Calculated properties

According to r2SCAN+rVV10, zinc blende AlN doped with 16.7% Er on the cation sites (zero external stress, random alloy modelled by one Al40Er8N48 SQS) has a cell volume per cation of 22.79 Å3. At the r2SCAN+rVV10 level, gadolinium-doped HfO2 in the polar Pca2_1 phase, Gd on 12.5% of cation sites with compensating V_O on 3.12% of O sites ((001) film, 0% epitaxial strain, one Hf28Gd4O62 SQS supercell) shows a cell volume per cation of 34.07 Å3, an avg. polar displacement of anions vs. ideal fluorite lattice sites of 0.246 Å and a σ∥ (mean in-plane stress, tensile positive) of 0.0 GPa.